Computed values

According to DFT (r2SCAN), NiRhSb6 in C2/m (slab: large) has an adsorption energy E_ads of H at the r2SCAN level of -0.13 eV. According to DFT (r2SCAN), TaWB in #63 has an adsorption energy E_ads of H at the r2SCAN level of -1.096 eV. At the DFT (r2SCAN) level, the D03 FeCo3 (110) surface shows an adsorption energy E_ads of H at the r2SCAN level of -0.54 eV, an adsorption energy E_ads of S at the r2SCAN level of -2.21 eV and a r2SCAN-calculated ΔΔE_ads(H − S) of 1.67 eV. At the DFT (r2SCAN) level, the Nb21S8 (110) surface in #87 shows an adsorption energy E_ads of H at the r2SCAN level of -1.35 eV. At the DFT (r2SCAN) level, the NaHf4N5 (010) surface in #71 shows an adsorption energy E_ads of H at the r2SCAN level of -0.45 eV. According to DFT (r2SCAN), the Ge2SiAs3 (20-1) surface in #12 has an adsorption energy E_ads of H at the r2SCAN level of 1.51 eV, an adsorption energy E_ads of N at the r2SCAN level of 1.81 eV and a r2SCAN-calculated ΔΔE_ads(H − N) of -0.294 eV. According to DFT (r2SCAN), the (111) surface of Ta3CoAl2C in Fd-3m has an adsorption energy E_ads of H at the r2SCAN level of -1.264 eV. At the DFT (r2SCAN) level, the TiFeSb (111) surface in #216 shows an adsorption energy E_ads of H at the r2SCAN level of -1.09 eV, an adsorption energy E_ads of S at the r2SCAN level of -3.80 eV and a r2SCAN-calculated ΔΔE_ads(H − S) of 2.70 eV. At the DFT (r2SCAN) level, the HfZr (0001) surface in #187 (slab: large) shows an adsorption energy E_ads of H at the r2SCAN level of -1.27 eV. According to DFT (r2SCAN), the Pd5SnSi (001) surface in #123 has an adsorption energy E_ads of H at the r2SCAN level of -0.46 eV, an adsorption energy E_ads of O at the r2SCAN level of 0.96 eV and a r2SCAN-calculated ΔΔE_ads(H − O) of -1.43 eV. According to DFT (r2SCAN), the Co2GaAl (110) surface in #123 has an adsorption energy E_ads of H at the r2SCAN level of -0.69 eV, an adsorption energy E_ads of O at the r2SCAN level of -0.66 eV and a r2SCAN-calculated ΔΔE_ads(H − O) of -0.03 eV. According to DFT (r2SCAN), the Hf2Ag (103) surface in #139 (slab: large) has an adsorption energy E_ads of H at the r2SCAN level of -1.33 eV.